Calculated properties

When the reaction BCl3 → BCl2* + Cl* (opening one of the surface's Si-O bonds) on SiO2 (amorphous, dried, strained exposed Si, 1.4 free OH/nm²) (cell footprint 1.45 nm²) is calculated with ωB97M-V//r2SCAN+rVV10 (remark: r2SCAN+rVV10 missed its lab check on barriers; one patch of a glass that a learned potential made; the slab has a lower form), the activation barrier (from the adsorbed state) is 0.34 eV and the transition-state energy (relative to the separated reactants) is -0.33 eV.